First-principles data

Zn$_{2}$ClBr$_{3}$, 2D slab / GGA-PBE / mean distance to the nearest neighbour: 2.578 Å / height between the outermost atoms: 3.166 Å / lattice constant a: 3.755 Å / lattice constant b: 12.92 Å / mean distance from the Zn site to its 6 nearest neighbours: 2.607 Å
Cu$_{2}$SSe (P3m1) / WC / volume: 18.7 Å³ per atom